Computed values

* Pd3Sc2Y (101) surface (No. 123), 9.4 Å film: DFT-r2SCAN density of states within about 0.2 eV of the Fermi level 0.624 states/eV per atom
* Bi2SSeI2, Cl_I (site 2 of 2) in a sheet, 1 in 12: DFT-PBEsol (remark: doubtful) electron affinity 4.49 eV
* CuMgCa (No. 14), In_Mg, 1 in 8: DFT-PBEsol substitution energy -0.66 eV
* AlCrMgO4 spinel (No. 74): PET-OMat-S (machine-learned potential) (remark: doubtful: it relaxed to a cell whose proportions differ from the given one's by over 8%) elastic Debye temperature 658.5 K
* Cs2KInCl6 (Fm-3m): DFT-HSE06 calculated smallest direct gap 5.051 eV
* ordered InTe0.25Se0.5S0.25 (No. 6): DFT-r2SCAN hole mass (harmonic mean over directions) 0.252 m_e
* Li2PdI6 (P-31m), sheet, 2 layers: SCAN electron affinity 5.35 eV
* SnCuAu2 (No. 160): r²SCAN+SOC density of states within about 0.4 eV of the Fermi level 0.322 states/eV per atom
* MgCaGe (100) surface (No. 62), 18.5 Å film: r²SCAN+rVV10 ionization potential 2.16 eV
* Sr2ZrSnO6 (C2/m), neutral Zr-on-Sr antisite, 30-atom cell: DFT-HSE06 calculated widest gap near the Fermi level 2.591 eV, calculated gap between filled and empty levels 2.528 eV
* TiV (P4/nmm), Nb substituting for Ti, 1 in 16: DFT-r2SCAN density of states within about 0.4 eV of the Fermi level 1.470 states/eV per atom
* ordered W0.75Mo0.25O2 (No. 8), neutral V_W (site 1 of 3), 36-atom cell, from the pure elements: DFT-r2SCAN defect formation energy 0.40 eV
* Al3As2Sb (010) surface (No. 31), 12.4 Å film: DFT-HSE06 calculated band gap 1.32 eV
* SnCdRb2Cl6 (No. 148), Ba_Rb, 1 in 8: DFT-HSE06 (remark: doubtful) substitution energy -0.53 eV
* η-AuSn4 (Ccce), (001) surface, 9.8 Å film: DFT-r2SCAN surface energy 0.44 J/m²
* La2Rh3GaSi4 (P-4m2), neutral Rh vacancy (4-fold site), 30-atom cell: DFT-HSE06 density of states within about 0.4 eV of the Fermi level 0.357 states/eV per atom
* Ti4In3, (0001) film, about 12 Å thick ({0001} on the underlying hexagonal axes), with Zn for the outermost In: HISS density of states within about 0.2 eV of the Fermi level 0.497 states/eV per atom
* AuCu3AgDy (No. 8): DFT-r2SCAN density of states within about 0.4 eV of the Fermi level 0.934 states/eV per atom, spin polarisation near the Fermi level -51.78 %, largest spin moment on one atom 4.718 μB, energy of mixing from DyAgCu4 and DyAgAu4 in the F-43m structure -34.76 meV/atom
* CdZn3S2Te2 (P3m1): DFT-HSE06 calculated widest gap near the Fermi level 1.314 eV, calculated gap between filled and empty levels 1.314 eV
* BiTlNa2I6 (No. 146), neutral V_I (site 2 of 2), 30-atom cell, from the pure elements: PET-OMat-S (machine-learned potential) defect formation energy 1.82 eV
* NiCo2 (No. 139): DFT-PBEsol net moment 1.29 μB per atom
* AuNi3C (No. 221), neutral Ni_Au, 35-atom cell: DFT-r2SCAN spin polarisation near the Fermi level -19.53 %, largest spin moment on one atom 1.188 μB
* SnTiS3Se, 2D sheet: HSE12s (remark: doubtful) ionization potential 6.61 eV
* MgB2F8 (No. 12): RS-DDH calculated widest gap near the Fermi level 14.79 eV, calculated gap between filled and empty levels 14.79 eV
* Al2La6O (No. 225), neutral V_La, 36-atom cell: DFT-PBEsol density of states within about 0.4 eV of the Fermi level 1.084 states/eV per atom
* AlPd3Sr2Si4 (No. 21), Ag_Pd (5-fold site), 1 in 9: DFT-HSE06 substitution energy 1.84 eV
* In5Ni2Zr (100) surface (No. 139), 10.8 Å film: DFT (LDA) (remark: doubtful: it includes the strain energy of another functional's geometry) surface energy 1.39 J/m²
* GaCoFeTi (110) surface (No. 216), 6.1 Å film: DFT-PBEsol surface energy 2.60 J/m²
* AgAl (P4/mmm), (100) surface, 4.3 Å film: DFT-HSE06 density of states within about 0.2 eV of the Fermi level 0.299 states/eV per atom
* MgSr4Ba5 (101) surface (No. 123), 12.9 Å film: r²SCAN+SOC work function 2.40 eV
* ScYN2 (No. 10), C_N (site 2 of 4), 1 in 12: optB88-vdW calculated gap between filled and empty levels 0.000 eV
* Ga2Co8V5Mn (No. 38): DFT-r2SCAN mean distance from V to its 8 nearest neighbours 2.483 Å